## extra H atom at an interstitial site near the amorphous Al2O3/amorphous In3GaZn2O8 interface, 2.8 Å into the amorphous In3GaZn2O8 from interface 1, bonded to 1 O at charge +1, bonded to 1 In + 1 Zn at charge -1
HSE06 results
remark: one site in one model; a metastable level; the glass itself may hold the carrier; this method missed its lab check
defect level (0/-1) above E_V of a-In3GaZn2O8: 1.26 eV
E_CBM(a-In3GaZn2O8) − ε(0/-1): 1.00 eV
defect level (0/-1) above E_V of a-Al2O3: 1.11 eV
E_CBM(a-Al2O3) − ε(0/-1): 4.33 eV

## interstitial H near the interface of amorphous HfO2 on amorphous In3GaZn2O8, 0.6 Å into the amorphous HfO2 from interface 1, bonded to 1 O at charge +1, bonded to 2 Hf + 1 Zn at charge -1
TASK results
remark: one site in one model; a metastable level in HSE06; the same calculation in HSE06 missed its lab check
defect level (0/-1) above E_V of a-In3GaZn2O8: 0.33 eV